{"formula": "HfSiO4", "sg": "F-43m", "case": "neutral Hf vacancy, 24-atom cell, from the pure elements", "xc": "SevenNet-0 (machine-learned potential)", "defect formation enthalpy ΔHf [eV]": 18.18}
{"formula": "BiSb2ScTe6", "case": "neutral bismuth on the tellurium site (Bi_Te) (site 5 of 6) in a sheet, simulation box of 20 atoms", "xc": "DFT-LDA", "computed max. energy gap near EF [eV]": 0.764, "computed E_LUMO − E_HOMO [eV]": 0.000}
{"formula": "Sr4HfTiNb2O12", "sg": "I4/mmm", "xc": "MACE-MPA-0 (machine-learned potential)", "cell volume per atom [Å³ per atom]": 13.4}
{"formula": "ordered BiSbSe0.5S0.5Te2", "sg": "Cm, #8", "xc": "GGA-PBEsol", "alloy formation enthalpy from the Cm parent compounds BiSbSeTe2 and BiSbSTe2 [meV atom⁻¹]": 1.381}
{"formula": "InS", "case": "phosphorus replacing sulfur (P_S) in a sheet, 5.56% P substitution", "xc": "GGA-PBEsol", "computed E_LUMO − E_HOMO [eV]": 0.270}
{"formula": "SbScSeTe2", "sg": "R3m, #160", "case": "2D form, 1 layer thick", "xc": "r2SCAN+D3(BJ)", "cleaving energy [J/m^2]": 0.36}
{"formula": "NbWMoC3", "sg": "Amm2", "case": "(010) surface, 5.9 Å film", "xc": "GGA-PBE", "work function [eV]": 4.18}
{"formula": "ordered Hf0.5Zr0.5Se2", "sg": "P-3m1, #164", "case": "bromine replacing selenium (Br_Se) (next to 3 Zr), 25% Br-doped, under +1.5% (0001) epitaxial strain", "xc": "GGA-PBE", "remark": "doubtful", "net magnetic moment of the simulation cell (spin only) [μ_B]": 0.269, "maximum local spin moment [μ_B]": 0.278}
{"formula": "TiAs", "sg": "P63/mmc", "case": "(11-20) surface, 3.6 Å film", "xc": "GGA-PBE", "remark": "doubtful: it includes the strain energy of another functional's geometry", "surface energy γ [J/m^2]": 0.94}
{"formula": "D023 Al3Ti", "sg": "I4/mmm, #139", "case": "(100)-oriented surface, 9.7 Å thick film", "xc": "r²SCAN", "surface energy γ [J/m^2]": 1.84}
{"formula": "In2GaAl3SbAs5", "sg": "Cm", "xc": "mBJ", "effective mass of electrons [m_0]": 0.11}
{"formula": "2H-GaS", "case": "2D form, 2L", "xc": "DFT-LDA", "remark": "doubtful", "effective mass of electrons [m_0]": 0.20}